First-principles data

AuCa2As (Fm-3m), +1.5% biaxial strain in the (110) plane
functional: HSE06 hybrid DFT
computed Eg (direct): 0.348 eV

Cd7SSe2Te4 (Cm), +1.6% biaxial strain in the (001) plane
functional: HSE06@PBE
computed Eg (direct): 1.062 eV